Calculated properties

Within HSE06, V2ScO6 in Cm is found to have a formation energy of -2.84 eV per atom.
Within r2SCAN+rVV10, Mn2SiTe4 in I-4 is found to have a highest magnetic moment on any atom of 4.33 μB, a spontaneous magnetization of 0.00 T and an energy change from FM to the most stable non-FM ordering of -73 meV per magnetic atom.